Simulation summary

Q: What does r²SCAN give for GaSb (F-43m) with Sn on 3.12% of the Sb sites (5.5×10²⁰ cm⁻³) (periodic array of neutral dopants, at the undoped r2SCAN+rVV10 lattice, no spin-orbit coupling) (remark: the same calculation in HSE06 missed its lab check)?
A: The rise of the absorption edge is 0.458 eV, the optical effective mass of the holes is 0.318 m_e and the unscreened plasma energy is 1.54 eV.